{"compound": "gaseous ZrCl3(Me-amd)", "system": "name: trichloro(N,N'-dimethylacetamidinato)zirconium", "method": "B2GP-PLYP-D3(BJ)//ωB97X-D3(BJ)", "remark": "not checked against measurements", "vertical ionisation energy (VIE) [eV]": 8.73, "ionization energy (adiabatic) [eV]": 8.30, "electron affinity at the fixed neutral geometry [eV]": 0.32, "adiabatic EA [eV]": 0.70, "first VDE of the corresponding monoanion [eV]": 1.00}
{"compound": "gaseous TaCl2(OMe)", "system": "name: dichloro(methoxo)tantalum", "method": "ωB97M-V//ωB97X-D3(BJ)", "remark": "not checked against measurements; spin-contaminated", "vertical ionisation energy (VIE) [eV]": 7.10, "ionization energy (adiabatic) [eV]": 6.98, "electron affinity at the fixed neutral geometry [eV]": 0.48, "adiabatic EA [eV]": 0.76}
{"compound": "gaseous InMe(SH)", "system": "name: methyl(sulfanyl)indium", "method": "PBE0-D3(BJ)//ωB97X-D3(BJ)", "remark": "not checked against measurements", "vertical ionisation energy (VIE) [eV]": 7.47, "ionization energy (adiabatic) [eV]": 6.53, "electron affinity at the fixed neutral geometry [eV]": 1.33, "adiabatic EA [eV]": 1.81, "first VDE of the corresponding monoanion [eV]": 2.04}
{"compound": "gaseous SiCl(OMe)", "system": "name: chloro(methoxo)silicon", "method": "B2GP-PLYP-D3(BJ)//ωB97X-D3(BJ)", "remark": "not checked against measurements", "vertical ionisation energy (VIE) [eV]": 9.66, "ionization energy (adiabatic) [eV]": 9.01, "adiabatic EA [eV]": 0.39, "first VDE of the corresponding monoanion [eV]": 0.85}